DFT results

Crystal	System	Method	Remark	Result
SiO2-covered Si(001)	model's 11 Si atoms bonded to two O and two Si in the Si in a stack	PBEsol on HSE06 geometries	atoms' shifts narrowly missed their lab check; one small model of the interface; the frozen core made Si's shifts 12% too large in test molecules	mean initial-state Si 2p binding-energy shift (relative to the mean line inside the Si) 0.97 eV; lowest initial-state Si 2p binding-energy shift (relative to the mean line inside the Si) 0.72 eV; highest initial-state Si 2p binding-energy shift (relative to the mean line inside the Si) 1.33 eV
SiO2 on 4H-SiC(0001) and (000-1) (model 4)	model's 23 Si atoms bonded to four O in the amorphous SiO2 in a stack	PBEsol on HSE06 geometries	atoms' shifts narrowly missed their lab check; one small model of the interface; the frozen core made Si's shifts 12% too large in test molecules; includes this model's interface dipole	mean initial-state Si 2p binding-energy shift (relative to the mean line inside the 4H-SiC) 1.08 eV; lowest initial-state Si 2p binding-energy shift (relative to the mean line inside the 4H-SiC) 0.77 eV; highest initial-state Si 2p binding-energy shift (relative to the mean line inside the 4H-SiC) 1.53 eV
unstrained Si0.5Ge0.5(001) with an overlayer of SiO2	model's 39 Si atoms bonded to two Ge and two Si in the Si0.5Ge0.5 in a stack	PBEsol on HSE06 geometries	atoms' shifts narrowly missed their lab check; one small model of the interface; the alloy is an ordered stand-in; the frozen core made Si's shifts 12% too large in test molecules	mean initial-state Si 2p binding-energy shift (relative to the mean line inside the Si0.5Ge0.5) -0.01 eV; lowest initial-state Si 2p binding-energy shift (relative to the mean line inside the Si0.5Ge0.5) -0.25 eV; highest initial-state Si 2p binding-energy shift (relative to the mean line inside the Si0.5Ge0.5) 0.20 eV